Simulation summary

[DFT-PBE] Ti2Ru4IrAl3 (P4mm), -2.4% biaxial strain in the (001) plane (remark: doubtful: the k-mesh, or the interpolation on it, may be too coarse): density of states within about 0.2 eV of the Fermi level = 0.434 states/eV per atom
[DFT-r2SCAN] Zn₃P₂ (#224), 12 GPa: density of states within about 0.2 eV of the Fermi level = 0.081 states/eV per atom